Calculated properties

We ran DFT-PBEsol on wurtzite AlN with Hf on 8.33% of the cation sites and C on 8.33% of the anion sites (stress-free, one quasi-random Al44Hf4C4N44 cell, uniform polarization reversal through the layered hexagonal structure) (remark: not checked against measurements) and found that its polarization reversal barrier is 158.0 meV per formula unit, its energy offset of the reversed-polarization state from the starting state, without dopant migration is 18.3 meV per formula unit and its P_s along c (ΔP/2) is 122.3 μC/cm². We ran transition-state theory on ωB97M-V//r2SCAN+rVV10 on the reaction [C4H7O2]* + HfCl4 → Cl* + [C4H7O2]HfCl3 at a full inhibitor layer of butanoic acid (bound by nPrCOOH + NH2* → C4H7O2* + NH3; 4.3 per nm²), less one molecule per cell, on a-Si₃N₄ with an areal density of 4.3 per nm² for NH₂ and 4.3 per nm² for NH (surface cell area 1.16 nm², p = 10 Pa) (remark: not checked against measurements; an unconfirmed saddle; its edge-sharing tetrahedra may be unusually reactive; one patch of a glass that a learned potential made; the slab has a lower form; with estimated vibrations) and found that its log10(net TOF / s⁻¹) at 150 °C, without competing reactions is -10.9, its log10(net TOF / s⁻¹) at 250 °C, without competing reactions is -6.3 and its log10(net TOF / s⁻¹) at 350 °C, without competing reactions is -3.5. When a substrate-free HfO₂ film with a thickness of 12 cation layers, cut parallel to the (101) plane of the polar Pca21 crystal (bulk polarization along c, pristine surfaces) is calculated with r2SCAN+rVV10 (remark: not checked against measurements; it may have no barrier to the lower form; only metastable), the mean Bader charge of the cations in cation layer 7 from the face the polarization points toward is 2.66 e, the mean Bader charge of the cations in cation layer 8 from the face the polarization points toward is 2.66 e, the mean Bader charge of the cations in cation layer 9 from the face the polarization points toward is 2.66 e, the mean Bader charge of the cations in cation layer 10 from the face the polarization points toward is 2.67 e, the mean Bader charge of the cations in cation layer 11 from the face the polarization points toward is 2.64 e and the mean Bader charge of the cations in cation layer 12 from the face the polarization points toward is 2.59 e. We ran TASK on O vacancy near the amorphous Al₂O₃/amorphous SiO₂ interface (5.9 Å deep in the a-SiO₂ layer measured from interface 2, bonded to 2 Si) (remark: one site in one model; shallow levels aren't counted) and found that its stable charge state at the a-Al₂O₃ VBM is 2 e and its q(E_F = E_CBM), a-Al₂O₃ is 0.00 e. When thermal ALD of Mo on Mo(110) from Mo(CO)6, then O2, then H2 (doses: 10 Pa for 2 s then 100 Pa for 10 s then 100 Pa for 10 s, with 5 s purges) is calculated with a mean-field microkinetic model on rev-vdW-DF2 (worse than guessing on published processes) (remark: this model missed its lab check; the model has no sink for the precursor's carbon, so any that stays limits growth; saturation is unsure, as dense layers rebuild the surface; unlimited, CVD-like growth from an endless supply of gas, with solid C favoured), the net areal density of Mo atoms added per cycle at 400 °C is 120000 atoms/nm². When Ni_Si in Si (total magnetization (μB): 1 for q = -1, 2 for q = -2) is calculated with DD-r2SCAN (remark: the spin is unsure; such barriers missed their lab check, and real ones can be far lower), the height of the crossing point above the initial-state minimum in the configuration coordinate diagram, electron capture at q = -1 is 0.00 eV, the Marcus-theory energy barrier to electron capture, initial charge -1 is 0.00 eV and the Marcus-theory energy barrier to hole capture, initial charge -2 is 1.66 eV. When gaseous ReO(NH2) (name: amidooxorhenium) is calculated with ωB97X-D3(BJ), the q_Hirshfeld(Re) is 0.31 e, the q_Hirshfeld(O) is -0.29 e, the stockholder (Hirshfeld) charge on the amido ligand is -0.02 e, the Re Hirshfeld spin population is 1.90, the O Hirshfeld spin population is 0.03 and the amido ligand spin population (Hirshfeld) is 0.07. When a 5-layer-thick WSe₂ film stacked AbA-BaB-AcA-CbC-BcB (site letters run upward through the stack, cations lowercase and anions uppercase) is calculated with optB86b-vdW (remark: not checked against measurements), the lattice parameter fixed to that of the isolated monolayer is 3.297 Å, the binding energy per pair of adjacent layers is 25.13 meV/Å^2, the dipole potential step (upper vacuum relative to lower vacuum) is -101.6 mV and the vertical 2D polarization (up is positive) is -0.900 pC/m. When the gas-phase reaction SbCl2(hmds) → SbCl2 + hmds (hmds: bis(trimethylsilyl)amido) is calculated with a collision-limit estimate on PBE0-D3(BJ) (remark: not checked against measurements), the log10 of the upper limit to the high-pressure-limit rate constant (s⁻¹) at 200 °C is -11.8, the log10 of the upper limit to the high-pressure-limit rate constant (s⁻¹) at 300 °C is -6.1 and the log10 of the upper limit to the high-pressure-limit rate constant (s⁻¹) at 400 °C is -2.1. We ran scalar-relativistic r2SCAN on the Mg + Co system (two neutral atoms in free space) (interaction energy as a fraction of the bare internuclear repulsion, lowest state identified) (remark: not checked against measurements; r2SCAN's free Co atom has a configuration that isn't the lowest in CCSD(T)) and found that its screening function φ(0.8 Å) is 0.0241, its screening function φ(0.9 Å) is 0.0165, its screening function φ(1 Å) is 0.0112, its screening function φ(1.1 Å) is 0.00768, its screening function φ(1.2 Å) is 0.00538 and its screening function φ(1.3 Å) is 0.00387. When the gas-phase dissociative electron attachment e⁻ + WOS2 → WOS⁻ + S is calculated with ωB97M-V//ωB97X-D3(BJ) (remark: not checked against measurements), the reaction threshold energy from thermochemistry at 0 K is 2.17 eV. When an isolated pair of neutral Ar and Cd atoms (lowest electronic state found, head-on collision, by centre-of-mass energy) is calculated with scalar-relativistic ωB97M-V (remark: not checked against measurements), the distance of closest approach r_0 at E = 1000 eV is 0.583 Å and the distance of closest approach r_0 at E = 3000 eV is 0.3949 Å. When the reactant complex of the gas-phase ligand exchange Rh(acac)(cod) + BH3 → RhH(cod) + BH2OC(CH3)(CHC(CH3)(O)) (singlet; acac: acetylacetonate, cod: 1,5-cyclooctadiene) is calculated with ωB97X-D3(BJ), the r(Rh–O) of the scissile bond is 2.11 Å, the Mayer bond order of the reaction's scissile Rh–O bond is 0.61, the r(B–H) of the scissile bond is 1.23 Å, the Mayer bond order of the reaction's scissile B–H bond is 0.92, the Rh-H internuclear distance for the bond formed in going from reactants to products is 2.36 Å and the Mayer bond order of the Rh–H bond formed in the reaction is 0.05. When the aqueous cleavage of the Sn-O bond of Sn(OH)3-OZn(OH)(H2O)2 (a cluster model of an oxide of In, Ga, Zn or Sn, such as IGZO or ITO) by H3PO4 (3 further explicit waters, etchant at 1 mol/L, a path on which the metal first binds the new group) is calculated with ωB97M-V/SMD//B3LYP-D4 (remark: this method missed its lab check; in ωB97M-V/SMD it lies below a neighboring minimum, so is no barrier from that side; includes the metal's uptake of water; the metal may hold too few waters; forms with a further bridge, which can be much lower, were left out), the G(TS2) − G(separated reactants) for H transfer at 25 °C is -110.5 kJ mol⁻¹. We ran DFT-HSE06 on Sn on In's site with added H near the interface of amorphous HfO2 on amorphous In3GaZn2O8 (3.1 Å into the amorphous In3GaZn2O8 from interface 1) (remark: one site in one model; not checked against measurements) and found that its defect passivation energy, H₂ molecule reference, mid-gap Fermi level of amorphous In₃GaZn₂O₈ (negative = energy released) is -1.40 eV. When the gas-phase ligand exchange IrCp(CO)2 + AlH3 → IrH(CO)2 + AlH2Cp is calculated with r2SCAN-D4 on a saddle from the learned potential OrbMol-v2 (remark: not checked against measurements; DFT didn't confirm this saddle), the electronic energy of the transition structure in step 2 of the 2-step singlet mechanism referenced to the isolated reactants is -60.2 kJ mol⁻¹. When wurtzite GaN with Be on 12.5% of the cation sites and Sn on 12.5% of the cation sites (stress-free, one quasi-random Ga36Be6Sn6N48 cell) is calculated with r2SCAN+rVV10 (remark: not checked against measurements), the a is 3.178 Å and the unit-cell dimension along the c axis is 5.159 Å. We ran RPBE on r2SCAN+rVV10 geometries on one Ag atom on free-standing graphene with a divacancy rebuilt as three pentagons and three heptagons (remark: the same calculation in r2SCAN+rVV10 missed its lab check) and found that its E_sheet + E_free atom − E_sheet+atom at the most stable site is 0.32 eV, its E_TS − E_free atom for penetration through the sheet is 6.03 eV, its most favourable site energy, adatom on the perfect sheet taken as zero is -0.56 eV and its energy of the penetration transition state referenced to the adatom on the pristine sheet is 5.79 eV. When the reaction O-Zr(C5H5)(NMe2)2* + H → O-Zr(C5H5)(NMe2)* + HNMe2 (ligand's removal by a hydrogen atom; following O-H* + ZrCp(NMe2)3 → O-Zr(C5H5)(NMe2)2* + HNMe2; the grafted Zr is bonded to one O of the surface) on α-cristobalite SiO2(101) with 4.9 single silanols per nm² (1.63 nm² cell) is calculated with HSE06-D3(BJ)//r2SCAN+rVV10 (remark: not checked against measurements; the surface has already gained unpaired spins), the adsorption energy before reaction (negative if bound) is -0.44 eV. We ran DFT-PBEsol on carbon atoms inserted at random interstitial positions in Rh (space group Fm-3m, #225) (N_defects/N_sites = 5.8/100) and found that its closest C···C contact is 2.83 Å, its shortest C–Rh distance is 1.93 Å and its closest Rh···Rh contact is 2.56 Å. We ran LAK on r2SCAN geometries on an H on metal at an O vacancy holding two H (charge +2) in amorphous In-Ga-Zn oxide (In:Ga:Zn = 4:2:3) (remark: such values missed their lab check, which had only other elements; a learned potential made the glass) and found that its absolute ²H quadrupole coupling constant C_Q, averaged over 6 sites is 0.052 MHz, its smallest ²H NMR quadrupolar coupling magnitude C_Q in a set of 6 sites is 0.027 MHz, its largest absolute ²H quadrupole coupling constant C_Q among 6 sites is 0.076 MHz and its 1σ spread in the magnitude of C_Q(²H) across 6 sites is 0.021 MHz. We ran PBEsol on rescaled r2SCAN geometries on a freestanding 0.48-nm-diameter nanowire oriented along the [100] direction of AlIr (space group Pm-3m, #221) (4-atom Al₂Ir₂ repeat unit) and found that its Fermi-level DOS per atom is 0.562 states/(eV atom). When the loss of one H atom from adsorbed CH₃CH(CH₃)N to the Ni/Si-terminated NiSi(111) surface, leaving CH₃C(CH₃)N* and H* is calculated with rev-vdW-DF2 (remark: not checked against measurements), the surface reaction energy ΔE, each adsorbate in its own cell is -0.09 eV. When Ti_Hf in ordered Hf₀.₅Zr₀.₅O₂ (space group Pc, #7) (polar orthorhombic phase, Hf and Zr in alternate (001) planes, charge -2, spin 1, about C1 symmetry, nucleus: Ti with 7 O at 2.15 to 2.41 Å, part of the defect and with the most spin) is calculated with DFT-HSE06 (remark: transition-metal guests' couplings missed their lab check; much of the isotropic part may be the PAW potential's error; the orbital term is left out, and may be large), the smallest-magnitude principal value of the ⁴⁷Ti hyperfine tensor is 37.5 MHz, the principal value of A(⁴⁷Ti) with the second-largest magnitude is 41.7 MHz, the largest-magnitude principal value of the ⁴⁷Ti hyperfine tensor is 44.7 MHz and the a_iso^core(⁴⁷Ti) is 50.6 MHz.